First-principles data

gas-phase oxidative addition Ir(EtCp)(CO) + CH4 → IrH(EtCp)(CH3)(CO) | ωB97X-D3(BJ) | Hirshfeld stockholder charge of the first reactant's iridium atom: 0.02 e | d(C–H) of the reacting bond in the second reactant: 1.10 angstrom | BO_Mayer(C–H) of the reacting bond in reactant 2: 1.00 | Hirshfeld partial charge on the C atom of the second reactant: -0.17 e